formula, symmetry, system, functional, remark, result
YB2C, Pbam, "(100) surface plane, 10.0-Å-thick slab", r²SCAN+D3(BJ), -, density of states within about 0.2 eV of the Fermi level 0.195 states/eV per atom
Cu2InSi, P21/m, "(100) surface, 7.9 Å film", r²SCAN, doubtful, density of states within about 0.2 eV of the Fermi level 0.427 states/eV per atom
Ca-La-Ru compound CaLa2Ru, C2/m, "(100) surface plane, 12.6-Å-thick slab", r²SCAN+SOC, -, density of states within about 0.2 eV of the Fermi level 0.737 states/eV per atom
InBiS2 (indium bismuth sulfide), C2/m, -, HSE06, -, density of states within about 0.2 eV of the Fermi level 0.128 states/eV per atom
MgYGe (magnesium yttrium germanide), I4/mmm, "(001) surface plane, 7.6-Å-thick slab", WC, -, density of states within about 0.2 eV of the Fermi level 0.188 states/eV per atom
Nb-Mo-Ga compound Nb2MoGa2, P4/mbm, "(101) surface plane, 7.8-Å-thick slab", HSE06, -, density of states within about 0.2 eV of the Fermi level 0.403 states/eV per atom
Mo-Co-Al compound MoCo3Al2, P4/mmm, "(101) surface plane, 13.1-Å-thick slab", PBEsol, -, density of states within about 0.2 eV of the Fermi level 0.679 states/eV per atom
Rh-Pd-In compound RhPd2In6, P-3m1, "(11-20) surface plane, 4.5-Å-thick slab", r²SCAN, doubtful, density of states within about 0.2 eV of the Fermi level 0.593 states/eV per atom
Ti-Co-Al compound TiCoAl, I4mm, -, HSE06, -, density of states within about 0.2 eV of the Fermi level 0.599 states/eV per atom; mean Fermi velocity 2.934 10⁵ m/s
RhCu5Al6, Cmmm, "(010) surface, 18.9 Å film", optB88-vdW, -, density of states within about 0.2 eV of the Fermi level 0.242 states/eV per atom
Hf-Ga compound HfGa2, Cmmm, "(010) surface plane, 12.7-Å-thick slab", TM, -, density of states within about 0.2 eV of the Fermi level 0.328 states/eV per atom
V-Au compound V8Au, I4/mmm, "(101) surface plane, 8.7-Å-thick slab", r²SCAN, -, density of states within about 0.2 eV of the Fermi level 1.323 states/eV per atom
Sr5Mg4Zn, P4/mmm, -, HSE06, -, density of states within about 0.2 eV of the Fermi level 0.707 states/eV per atom
ordered Hf0.5Zr0.5Cu3, R-3, "(11-20) surface plane, 11.1-Å-thick slab", r²SCAN, -, density of states within about 0.2 eV of the Fermi level 0.452 states/eV per atom
Au-Al compound Au4Al, P213, "(001) surface plane, 3.5-Å-thick slab", N12, doubtful, density of states within about 0.2 eV of the Fermi level 0.305 states/eV per atom
YGe (yttrium germanide), Pnma, -, HSE06, -, density of states within about 0.2 eV of the Fermi level 0.364 states/eV per atom
Rh-In compound Rh3In, I4/mmm, "(100) surface plane, 7.9-Å-thick slab", r²SCAN, -, density of states within about 0.2 eV of the Fermi level 1.165 states/eV per atom
Ti4RuFe3, P4/mmm, -, mBEEF, -, density of states within about 0.2 eV of the Fermi level 0.224 states/eV per atom
Pd-Au-Ag compound Pd2Au2Ag3, C2/m, -, optB88-vdW, -, density of states within about 0.2 eV of the Fermi level 0.309 states/eV per atom
Hf2TiC2 (hafnium titanium carbide), C2/m, -, vdW-DF3-opt1, -, density of states within about 0.2 eV of the Fermi level 0.384 states/eV per atom
TaMoS2Se2, Pmc21, "nanosheet, 4 layers thick", HSE06+D3(BJ), -, density of states within about 0.2 eV of the Fermi level 0.315 states/eV per atom
MnCo3, I4/mmm, "(100) surface, 6.9 Å film", HSEsol, -, density of states within about 0.2 eV of the Fermi level 0.192 states/eV per atom; spin polarisation near the Fermi level -5.19 %; largest spin moment on one atom 4.114 μB
ZrCu2Ga, P63/mmc, "(10-10) surface, 7.2 Å film", r²SCAN, -, density of states within about 0.2 eV of the Fermi level 0.505 states/eV per atom
Sc-Ni-Al compound ScNiAl, P-62m, "(10-10) surface plane, 11.8-Å-thick slab", HSE06, doubtful, density of states within about 0.2 eV of the Fermi level 0.581 states/eV per atom
BaPdIn, P-62m, -, r²SCAN+D3(BJ), -, density of states within about 0.2 eV of the Fermi level 0.613 states/eV per atom
MgLa2Ga2, -, "(100) film, about 8 Å thick (on the ordered crystal's own axes), with Si for the outermost Ga", vdW-DF-cx, -, density of states within about 0.2 eV of the Fermi level 0.806 states/eV per atom
La-Pd-Al compound La2Pd6Al, P-3m1, "(10-10) surface plane, 5.0-Å-thick slab", HSE06, -, density of states within about 0.2 eV of the Fermi level 0.389 states/eV per atom
Pd3In2As (palladium indium arsenide), Cmc21, "(100) surface plane, 11.6-Å-thick slab", HSE06, "doubtful: the cells may differ in a second way, such as a distortion that only some of them made, so their differences needn't come from the stated change", density of states within about 0.2 eV of the Fermi level 0.445 states/eV per atom
Ti4MoN4, I4/m, "(100) surface, 9.9 Å film", PBEsol, -, density of states within about 0.2 eV of the Fermi level 0.554 states/eV per atom
Rh-Cu-Al compound Rh2CuAl, Fm-3m, -, TASK, -, density of states within about 0.2 eV of the Fermi level 0.840 states/eV per atom; mean Fermi velocity 4.141 10⁵ m/s
Zr2CrN3 (zirconium chromium nitride), Immm, "(010) surface plane, 6.7-Å-thick slab", r²SCAN, -, density of states within about 0.2 eV of the Fermi level 0.214 states/eV per atom; spin polarisation near the Fermi level 3.79 %; largest spin moment on one atom 3.134 μB
MgB (magnesium boride), R-3m, "(11-20) surface plane, 6.2-Å-thick slab", HSE06, doubtful, density of states within about 0.2 eV of the Fermi level 0.245 states/eV per atom